HSE gives La on Al's site next to Si on Al's site in α-Al2O3 [R-3c] (charge 0, spin 1/2, about C1 symmetry, nucleus: O with 1 Si at 1.69 Å and 3 Al at 1.89 to 2.10 Å, 1.69 Å from the atom with the most spin) (remark: this charge is never the stable one; the sign means little, as η is near 1) a C<sub>Q</sub>(¹⁷O) of -3.03 MHz and a η<sub>Q</sub> of 0.95.
r2SCAN on HSE06 geometries predicts that the vacancy–silicon complex (V<sub>Hf</sub>–Si<sub>Hf</sub>) in tetragonal hafnium silicate [I4<sub>1</sub>/amd] (charge 0, spin 1, about C1 symmetry, nucleus: O with 1 Si at 1.62 Å and 2 Hf at 2.12 to 2.34 Å, 5.22 Å from the atom with the most spin) has a C<sub>Q</sub>(¹⁷O) of 3.12 MHz and a net unpaired spin inside the atomic Voronoi polyhedron of 0.036 electrons.
r2SCAN on HSE06 geometries gives the strontium–niobium complex (Sr<sub>Hf</sub>–Nb<sub>Hf</sub>) in baddeleyite-type hafnium oxide (charge -2, spin 1/2, about C1 symmetry, nucleus: O with 1 Hf at 1.98 Å, 1 Nb at 1.99 Å and 1 Sr at 2.43 Å, 1.99 Å from the atom with the most spin) (remark: the sign means little, as η is near 1) a C<sub>Q</sub>(¹⁷O) of 2.02 MHz.
r2SCAN on HSE06 geometries gives the lithium–nitrogen complex (Li<sub>i</sub>–N<sub>O</sub>) in monoclinic gallium oxide (charge +1, spin 1/2, on the O site with 3 Ga at a mean 1.87 Å, about C1 symmetry, nucleus: O with 3 Ga at 1.84 to 1.96 Å, 2.69 Å from the atom with the most spin) a C<sub>Q</sub>(¹⁷O) of 5.40 MHz and a net unpaired spin inside the atomic Voronoi polyhedron of 0.059 electrons.
r2SCAN on HSE06 geometries gives the tantalum–gallium complex (Ta<sub>Zr</sub>–Ga<sub>Zr</sub>) in monoclinic zirconia [P2<sub>1</sub>/c] (charge +1, spin 1/2, about C1 symmetry, nucleus: O with 3 Zr at 2.04 to 2.19 Å, 2.74 Å from the atom with the most spin) (remark: a lower, rearranged state exists; the sign means little, as η is near 1) a C<sub>Q</sub>(¹⁷O) of 1.22 MHz.
HSE gives Y on Ti's site in rutile TiO2 [P42/mnm] (charge 0, spin 1/2, about C1 symmetry, nucleus: O with 3 Ti at 1.92 to 2.05 Å, 2.75 Å from the atom with the most spin) (remark: the sign means little, as η is near 1) a C<sub>Q</sub>(¹⁷O) of 1.74 MHz and a η<sub>Q</sub> of 0.91.
r2SCAN on HSE06 geometries predicts that the hydrogen–boron complex (H<sub>i</sub>–B<sub>Mg</sub>) in B1 magnesium oxide (charge +1, spin 1/2, about Cs symmetry, nucleus: O with 5 Mg at 1.99 to 2.07 Å, 2.79 Å from the atom with the most spin, mean of 2 alike) (remark: this charge is never the stable one) has a C<sub>Q</sub>(¹⁷O) of 1.16 MHz and a net unpaired spin inside the atomic Voronoi polyhedron of 0.026 electrons.
r2SCAN on HSE06 geometries predicts that the hydrogen–lanthanum complex (H<sub>i</sub>–La<sub>Hf</sub>) in ordered Hf<sub>0.5</sub>Zr<sub>0.5</sub>O<sub>2</sub> [Pc] (polar orthorhombic phase, Hf and Zr in alternate (001) planes, charge -1, spin 1/2, about C1 symmetry, nucleus: O with 1 Hf at 2.10 Å, 2 Zr at 2.12 to 2.20 Å and 1 La at 2.50 Å, 2.2 Å from the atom with the most spin) (remark: this charge is never the stable one) has a C<sub>Q</sub>(¹⁷O) of 1.86 MHz and a net unpaired spin inside the atomic Voronoi polyhedron of 0.053 electrons.
PBEsol on HSE06 geometries predicts that the hafnium–germanium complex (Hf<sub>Y</sub>–Ge<sub>Y</sub>) in bixbyite yttrium oxide (charge -1, spin 1/2, on the Y site with 6 O at a mean 2.28 Å and the Y site with 6 O at a mean 2.28 Å, about C1 symmetry, nucleus: O with 3 Y at 2.14 to 2.21 Å, 3.39 Å from the atom with the most spin) (remark: the sign means little, as η is near 1) has a C<sub>Q</sub>(¹⁷O) of 1.31 MHz.